Calculated properties

* Ru2Al3 [I4/mmm], Ge incorporated on the Ru sublattice, Δμ_i ≤ 0 and vacancy E_f ≥ 0 as the only bounds on the rich limits, no limits from other compounds: optB86b-vdW on r2SCAN geometries (remark: not checked against measurements) solution energy of Ge under Ru-rich conditions, relative to bulk Ge 2.24 eV, solution energy of Ge under Al-rich conditions, relative to bulk Ge 0.57 eV
* rhodium silicide [Pnma], Mo incorporated on the Si sublattice: optB86b-vdW on r2SCAN geometries (remark: not checked against measurements) heat of solution of molybdenum (references: bulk Mo and bulk Si) 3.42 eV
* an extra Ir atom in phosphosilicate glass with one P to eight Si, charge +3, Fermi level at mid-gap, mean over cells' lowest sites: r²SCAN (remark: not checked against measurements; the glass is a bond-switching model) solution energy relative to bulk Ir 10.40 eV, solution energy (atomic Ir reference) 3.30 eV
* single interstitial Y atom in a-TaB2, inserted into the largest voids, then relaxed, average over sites: r²SCAN (remark: not checked against measurements; a learned potential made the glass) solution energy relative to bulk Y 0.84 eV
* amorphous SiBCN network in which 8% of the atoms are hydrogen (simulation cell Si28B24N54C8H10), one Xe atom, lowest-energy site in one cell, centered 3 Å from the nearest atom of the pristine glass, shortest contact Xe–H 3.03 Å: rev-vdW-DF2 on r2SCAN+rVV10 geometries (remark: not checked against measurements; the glass is a bond-switching model) solution energy E_sol (gas-phase reference, negative = bound) -0.19 eV
* Ti2CN [I41/amd], interstitial Na, an ordered alloy: RPBE on r2SCAN geometries (remark: not checked against measurements) solution energy of Na relative to bulk Na 9.66 eV
* Ni2Al3 [P-3m1], Ge incorporated on the Al sublattice, most stable of the symmetry-inequivalent sites: r²SCAN (remark: not checked against measurements) heat of solution of germanium (references: bulk Ge and bulk Al) 0.48 eV
* amorphous-phase Hf2Si2O5N2, one triplet O2 molecule, site of lowest insertion energy in one supercell, nearest atom of the unperturbed glass 2.44 Å from its center, tightest contact O–O 2.64 Å: rev-vdW-DF2 on r2SCAN+rVV10 geometries (remark: not checked against measurements; a learned potential made the glass; the search can miss sites where the gas takes an electron or reacts) solution energy E_sol (gas-phase reference, negative = bound) 0.20 eV
* an extra Sb atom in organosilicate glass (SiCOH) with one methyl group to three Si, charge 0, mean over cells' lowest sites: r²SCAN (remark: not checked against measurements; the glass is a bond-switching model) solution energy relative to bulk Sb 2.06 eV, solution energy (atomic Sb reference) -0.48 eV
* diniobium nitride [P-31m], Bi incorporated on the Nb sublattice, Δμ_i ≤ 0 and vacancy E_f ≥ 0 as the only bounds on the rich limits, no limits from other compounds: optB86b-vdW on r2SCAN geometries (remark: not checked against measurements) solution energy of Bi under Nb-rich conditions, relative to bulk Bi 4.69 eV, solution energy of Bi under N-rich conditions, relative to bulk Bi 3.12 eV
* hafnium carbide [Fm-3m], Nb incorporated on the Hf sublattice: r²SCAN (remark: not checked against measurements) heat of solution of niobium (references: bulk Nb and bulk Hf) 0.63 eV
* excess Ir atom in borophosphosilicate glass with B/Si = 3/14 and P/Si = 2/14, defect charge -1, E_F at mid-gap, mean over cells (lowest-energy site in each): HSE06 on r2SCAN geometries (remark: not checked against measurements; the glass is a bond-switching model) solution energy (atomic Ir reference) -1.09 eV
* Ta4N3 [I4/mmm], Si interstitial, vacancy-ordered rock-salt structure: optB86b-vdW on r2SCAN geometries (remark: not checked against measurements) solution energy of Si relative to bulk Si 3.63 eV
* dimolybdenum carbide [Pbcn], La incorporated on the Mo sublattice, Δμ_i ≤ 0 and vacancy E_f ≥ 0 as the only bounds on the rich limits, no limits from other compounds: PBEsol on r2SCAN geometries (remark: not checked against measurements) solution energy of La under Mo-rich conditions, relative to bulk La 3.28 eV, solution energy of La under C-rich conditions, relative to bulk La 2.98 eV
* single interstitial Zn atom in a-Ni60Nb40, inserted into the largest voids, then relaxed, average over sites: RPBE on r2SCAN geometries (remark: not checked against measurements; a learned potential made the glass) solution energy relative to bulk Zn 0.51 eV, saddle-point solution energy of the lowest-barrier hop vs. bulk Zn 1.68 eV
* PtAl2 [Fm-3m], Hf on Al's site: RPBE on r2SCAN geometries (remark: not checked against measurements) heat of solution of hafnium (references: bulk Hf and bulk Al) 0.39 eV
* cobalt disilicide [Fm-3m], Nb incorporated on the Si sublattice: RPBE on r2SCAN geometries (remark: not checked against measurements) heat of solution of niobium (references: bulk Nb and bulk Si) 0.43 eV
* iron [Im-3m], B interstitial, ferromagnetic host, most favorable position, boron adjacent to 6 iron atoms, supplied by B2H6 giving off H2: r2SCAN on rescaled RPBE geometries (remark: the same calculation in RPBE missed its lab check on heats of solution; this functional tends to overestimate metals' moments) E_sol (no ZPE) 0.84 eV, ZPE-corrected solution energy (ZPE from RPBE) 0.51 eV
* molybdenum disilicide [I4/mmm], Co interstitial: optB86b-vdW on r2SCAN geometries (remark: not checked against measurements; may not be converged with the cell's size) solution energy of Co relative to bulk Co 1.93 eV
* palladium silicide [P-62m], Cd incorporated on the Si sublattice, most stable of the symmetry-inequivalent sites: optB86b-vdW on r2SCAN geometries (remark: not checked against measurements) heat of solution of cadmium (references: bulk Cd and bulk Si) 1.12 eV
* amorphous-phase Nb2O5, one N2 molecule, lowest-energy site in one cell, centered 1.13 Å from the nearest atom of the pristine glass, shortest contact N–O 2.66 Å: r2SCAN on r2SCAN+rVV10 geometries (remark: not checked against measurements; a learned potential made the glass; bonds of the glass change; the energy may include a settling of the glass) solution energy E_sol (gas-phase reference, negative = bound) -0.27 eV
* niobium nitride [P-6m2], Sn incorporated on the N sublattice: optB86b-vdW on r2SCAN geometries (remark: not checked against measurements) Sn impurity formation energy, referenced to bulk Sn and N2 11.12 eV
* rhodium aluminide [Pm-3m], bound Ar–vacancy pair, with the vacancy on the Rh site,, Ar with 8 Al and 6 Rh neighbors, including vacancy formation, chemical potentials from gaseous Ar and pure Rh: RPBE on rescaled r2SCAN geometries (remark: not checked against measurements) E_sol (no ZPE) 8.75 eV, E_sol incl. r2SCAN ZPE 8.79 eV
* dinickel silicide [Pnma], Al incorporated on the Si sublattice: r²SCAN (remark: not checked against measurements) heat of solution of aluminum (references: bulk Al and bulk Si) -0.05 eV
* zirconium carbide [Fm-3m], Rh incorporated on the Zr sublattice: optB86b-vdW on r2SCAN geometries (remark: not checked against measurements) heat of solution of rhodium (references: bulk Rh and bulk Zr) 4.47 eV
* TaB2 [P6/mmm], Zr on Ta's site: r²SCAN (remark: not checked against measurements; the ideal crystal is unstable in this method) heat of solution of zirconium (references: bulk Zr and bulk Ta) -1.20 eV
* Mo3Al [Pm-3n], Be incorporated on the Al sublattice, Δμ_i ≤ 0 and vacancy E_f ≥ 0 as the only bounds on the rich limits, no limits from other compounds: RPBE on r2SCAN geometries (remark: not checked against measurements) solution energy of Be under Mo-rich conditions, relative to bulk Be -0.11 eV, solution energy of Be under Al-rich conditions, relative to bulk Be 0.81 eV
* trimolybdenum silicide [Pm-3n], Bi incorporated on the Mo sublattice: PBEsol on r2SCAN geometries (remark: not checked against measurements) heat of solution of bismuth (references: bulk Bi and bulk Mo) 4.97 eV
* an extra Ge atom in amorphous ZrO2, charge +1, Fermi level at mid-gap, mean over cells' lowest sites: r²SCAN (remark: not checked against measurements; a learned potential made the glass; charge or spin leaves the guest in some cells) solution energy relative to bulk Ge 1.44 eV, solution energy (atomic Ge reference) -2.44 eV
* an extra Mn atom in amorphous HfSiO4, charge 0, mean over cells' lowest sites: r²SCAN (remark: not checked against measurements; a learned potential made the glass) solution energy relative to bulk Mn 0.94 eV, solution energy (atomic Mn reference) -2.29 eV
* tungsten disilicide [I4/mmm], Pd incorporated on the Si sublattice, Δμ_i ≤ 0 and vacancy E_f ≥ 0 as the only bounds on the rich limits, no limits from other compounds: optB86b-vdW on r2SCAN geometries (remark: not checked against measurements; may not be converged with the cell's size) solution energy of Pd under W-rich conditions, relative to bulk Pd 1.19 eV, solution energy of Pd under Si-rich conditions, relative to bulk Pd 1.65 eV
* divanadium nitride [P-31m], Rh incorporated on the vanadium sublattice: PBEsol on r2SCAN geometries (remark: not checked against measurements) heat of solution of rhodium (references: bulk Rh and bulk V) 2.32 eV